DFT results

At the AMSET without the carriers' screening of phonons (r2SCAN's bands fitted to HSE06's, with spin-orbit coupling) level, ordered Ga₀.₇₅Al₀.₂₅N in Pm, No. 6 shows a μp at 900 K from AMSET of 4 cm²/Vs, a p-type PF_max (AMSET, 900 K) of 14.1 μW/(cm K²), a Seebeck coefficient calculated with AMSET at 900 K and a hole concentration of 10¹⁹ cm⁻³ of 538 uV/K, a peak p-type ZT at 900 K with an assumed lattice thermal conductivity of 0.76, a hole drift mobility along the second-best axis at T = 900 K from AMSET of 4 cm²/Vs and a hole POP scattering rate at 900 K (undoped crystal) of 246.5 per ps. At the AMSET without the carriers' screening of phonons (r2SCAN's bands fitted to HSE06's, with spin-orbit coupling) level, beta-Mg₂Si shows a μp at 900 K from AMSET of 35 cm²/Vs, a p-type PF_max (AMSET, 900 K) of 72.9 μW/(cm K²), a Seebeck coefficient calculated with AMSET at 900 K and a hole concentration of 10¹⁹ cm⁻³ of 317 uV/K, a peak p-type ZT at 900 K with an assumed lattice thermal conductivity of 2.15, a hole drift mobility along the second-best axis at T = 900 K from AMSET of 35 cm²/Vs and a hole POP scattering rate at 900 K (undoped crystal) of 104.3 per ps. According to AMSET without the carriers' screening of phonons (r2SCAN's bands fitted to HSE06's, with spin-orbit coupling), MgB4 in Pnma has a μp at 900 K from AMSET of 38 cm²/Vs, a p-type PF_max (AMSET, 900 K) of 9.2 μW/(cm K²), a Seebeck coefficient calculated with AMSET at 900 K and a hole concentration of 10¹⁹ cm⁻³ of 294 uV/K, a peak p-type ZT at 900 K with an assumed lattice thermal conductivity of 0.54, a hole drift mobility along the second-best axis at T = 900 K from AMSET of 22 cm²/Vs and a hole POP scattering rate at 900 K (undoped crystal) of 147.0 per ps. At the AMSET without the carriers' screening of phonons (r2SCAN's bands fitted to HSE06's, with spin-orbit coupling) level, MgTeO₄ in P2/c, No. 13 shows a μp at 900 K from AMSET of 0.0 cm²/Vs, a p-type PF_max (AMSET, 900 K) of 2.2 μW/(cm K²), a Seebeck coefficient calculated with AMSET at 900 K and a hole concentration of 10¹⁹ cm⁻³ of 621 uV/K, a peak p-type ZT at 900 K with an assumed lattice thermal conductivity of 0.19, a hole drift mobility along the second-best axis at T = 900 K from AMSET of 0.0 cm²/Vs and a hole POP scattering rate at 900 K (undoped crystal) of 1147.6 per ps. At the AMSET without the carriers' screening of phonons (r2SCAN's bands fitted to HSE06's, with spin-orbit coupling) level, cristobalite-like GeSe2 in I-42d shows a μp at 900 K from AMSET of 4 cm²/Vs, a p-type PF_max (AMSET, 900 K) of 8.0 μW/(cm K²), a Seebeck coefficient calculated with AMSET at 900 K and a hole concentration of 10¹⁹ cm⁻³ of 494 uV/K, a peak p-type ZT at 900 K with an assumed lattice thermal conductivity of 0.51, a hole drift mobility along the second-best axis at T = 900 K from AMSET of 4 cm²/Vs and a hole POP scattering rate at 900 K (undoped crystal) of 317.9 per ps. According to AMSET without the carriers' screening of phonons (r2SCAN's bands fitted to HSE06's, with spin-orbit coupling), MgZn3Te4 in I-42m has a μp at 900 K from AMSET of 16 cm²/Vs, a p-type PF_max (AMSET, 900 K) of 16.1 μW/(cm K²), a Seebeck coefficient calculated with AMSET at 900 K and a hole concentration of 10¹⁹ cm⁻³ of 439 uV/K, a peak p-type ZT at 900 K with an assumed lattice thermal conductivity of 0.84, a hole drift mobility along the second-best axis at T = 900 K from AMSET of 15 cm²/Vs and a hole POP scattering rate at 900 K (undoped crystal) of 162.6 per ps. At the AMSET without the carriers' screening of phonons (r2SCAN's bands fitted to HSE06's, with spin-orbit coupling) level, Mg₂GeSe₄ in Pnma, No. 62 shows a μp at 900 K from AMSET of 2 cm²/Vs, a p-type PF_max (AMSET, 900 K) of 3.7 μW/(cm K²), a Seebeck coefficient calculated with AMSET at 900 K and a hole concentration of 10¹⁹ cm⁻³ of 507 uV/K, a peak p-type ZT at 900 K with an assumed lattice thermal conductivity of 0.29, a hole drift mobility along the second-best axis at T = 900 K from AMSET of 1 cm²/Vs and a hole POP scattering rate at 900 K (undoped crystal) of 477.1 per ps. According to AMSET without the carriers' screening of phonons (r2SCAN's bands fitted to HSE06's, with spin-orbit coupling), Al2SbP in I-42d has a μp at 900 K from AMSET of 27 cm²/Vs, a p-type PF_max (AMSET, 900 K) of 39.7 μW/(cm K²), a Seebeck coefficient calculated with AMSET at 900 K and a hole concentration of 10¹⁹ cm⁻³ of 491 uV/K, a peak p-type ZT at 900 K with an assumed lattice thermal conductivity of 1.53, a hole drift mobility along the second-best axis at T = 900 K from AMSET of 25 cm²/Vs and a hole POP scattering rate at 900 K (undoped crystal) of 68.2 per ps. At the AMSET without the carriers' screening of phonons (r2SCAN's bands fitted to HSE06's, with spin-orbit coupling) level, Ba₂SbBr in R3̄m, No. 166 shows a μp at 900 K from AMSET of 1 cm²/Vs, a p-type PF_max (AMSET, 900 K) of 1.5 μW/(cm K²), a Seebeck coefficient calculated with AMSET at 900 K and a hole concentration of 10¹⁹ cm⁻³ of 521 uV/K, a peak p-type ZT at 900 K with an assumed lattice thermal conductivity of 0.13, a hole drift mobility along the second-best axis at T = 900 K from AMSET of 1 cm²/Vs and a hole POP scattering rate at 900 K (undoped crystal) of 1013.1 per ps. At the AMSET without the carriers' screening of phonons (r2SCAN's bands fitted to HSE06's, with spin-orbit coupling) level, chalcopyrite CdSnP2 in I-42d shows a μp at 900 K from AMSET of 35 cm²/Vs, a p-type PF_max (AMSET, 900 K) of 50.9 μW/(cm K²), a Seebeck coefficient calculated with AMSET at 900 K and a hole concentration of 10¹⁹ cm⁻³ of 477 uV/K, a peak p-type ZT at 900 K with an assumed lattice thermal conductivity of 1.73, a hole drift mobility along the second-best axis at T = 900 K from AMSET of 35 cm²/Vs and a hole POP scattering rate at 900 K (undoped crystal) of 79.7 per ps. At the AMSET without the carriers' screening of phonons (r2SCAN's bands fitted to HSE06's, with spin-orbit coupling) level, SrCaSi (strontium calcium silicide) in Pnma, No. 62 shows a μp at 900 K from AMSET of 5 cm²/Vs, a p-type PF_max (AMSET, 900 K) of 5.4 μW/(cm K²), a Seebeck coefficient calculated with AMSET at 900 K and a hole concentration of 10¹⁹ cm⁻³ of 434 uV/K, a peak p-type ZT at 900 K with an assumed lattice thermal conductivity of 0.41, a hole drift mobility along the second-best axis at T = 900 K from AMSET of 4 cm²/Vs and a hole POP scattering rate at 900 K (undoped crystal) of 311.9 per ps. According to AMSET, without screening, in r2SCAN with spin-orbit coupling, Na₃TeF in Pm3̄m, No. 221 (temperature: 900, carriers: holes, doping: 19) has a μp at 900 K from AMSET of 1 cm²/Vs, a Seebeck coefficient calculated with AMSET at 900 K and a hole concentration of 10¹⁹ cm⁻³ of 654 uV/K and a p-type PF_max (AMSET, 900 K) of 10.8 μW/(cm K²). At the AMSET, without screening, in r2SCAN with spin-orbit coupling level, Ag₂ZnIn₂S₅ (silver zinc indium sulfide) in C222₁, No. 20 (temperature: 900, carriers: holes, doping: 19) shows a μp at 900 K from AMSET of 2 cm²/Vs, a Seebeck coefficient calculated with AMSET at 900 K and a hole concentration of 10¹⁹ cm⁻³ of 558 uV/K and a p-type PF_max (AMSET, 900 K) of 5.2 μW/(cm K²). At the AMSET without the carriers' screening of phonons (r2SCAN's bands fitted to HSE06's, with spin-orbit coupling) level, BaSn3S4 in P21/c (temperature: 900, bands: hse06, carriers: holes, doping: 19) shows a μp at 900 K from AMSET of 3 cm²/Vs, a hole drift mobility along the second-best axis at T = 900 K from AMSET of 2 cm²/Vs, a POP share of the total hole scattering rate at 900 K (pure crystal) of 98 %, a hole POP scattering rate at 900 K (undoped crystal) of 519.7 per ps, a μh (p = 10¹⁹ cm⁻³, 900 K, AMSET) of 3 cm²/Vs and a σ (p = 10¹⁹ cm⁻³, 900 K, AMSET) of 5 S/cm. At the AMSET without the carriers' screening of phonons (r2SCAN's bands fitted to HSE06's, with spin-orbit coupling) level, CaGeSe2 in R-3m (temperature: 900, bands: hse06, carriers: holes, doping: 19) shows a μp at 900 K from AMSET of 4 cm²/Vs, a hole drift mobility along the second-best axis at T = 900 K from AMSET of 4 cm²/Vs, a POP share of the total hole scattering rate at 900 K (pure crystal) of 99 %, a hole POP scattering rate at 900 K (undoped crystal) of 584.3 per ps, a μh (p = 10¹⁹ cm⁻³, 900 K, AMSET) of 4 cm²/Vs and a σ (p = 10¹⁹ cm⁻³, 900 K, AMSET) of 6 S/cm. According to AMSET without the carriers' screening of phonons (r2SCAN's bands fitted to HSE06's, with spin-orbit coupling), AgSrTeF in P4/nmm, No. 129 has a μp at 900 K from AMSET of 4 cm²/Vs, a p-type PF_max (AMSET, 900 K) of 5.4 μW/(cm K²), a Seebeck coefficient calculated with AMSET at 900 K and a hole concentration of 10¹⁹ cm⁻³ of 430 uV/K, a peak p-type ZT at 900 K with an assumed lattice thermal conductivity of 0.30, a hole drift mobility along the second-best axis at T = 900 K from AMSET of 6 cm²/Vs and a hole POP scattering rate at 900 K (undoped crystal) of 548.2 per ps.